| Crystal | Space group | Functional | Number of interstitial electrons per formula unit |
|---|---|---|---|
| Zr8CO3 | C2/m | r²SCAN | 0.23 |
| Ba7Pt3 | P63mc | r²SCAN | 0.08 |